Within r²SCAN+rVV10//rev-vdW-DF2, solid Cr(C10H14O)(CO)3 (C10H14O has SMILES CCOCCc1ccccc1) (crystalline molecular solid, P21/c symmetry, primitive-cell Z = 4) (remark: the same calculation in rev-vdW-DF2 missed its lab check on differences between like compounds; melting and decomposition are ignored) is found to have a log10 VP (Pa, 25 °C) of -5.6, a log10 VP (Pa, 100 °C) of -1.1, a log10 VP (Pa, 150 °C) of 1.1, a log10 VP (Pa, 200 °C) of 2.7 and a sublimation temperature at 1 Torr vapor pressure of 454 K.

Within r²SCAN+rVV10//rev-vdW-DF2, solid Fe(C7H5Cl2)(C5H5) (C7H5Cl2 has SMILES ClC(Cl)=C[c-]1cccc1) (crystalline molecular solid, P21/c symmetry, primitive-cell Z = 4) (remark: the same calculation in rev-vdW-DF2 missed its lab check on differences between like compounds; melting and decomposition are ignored) is found to have a log10 VP (Pa, 25 °C) of -1.9, a log10 VP (Pa, 50 °C) of -0.4, a log10 VP (Pa, 100 °C) of 1.8, a log10 VP (Pa, 150 °C) of 3.6 and a sublimation temperature at 1 Torr vapor pressure of 380 K.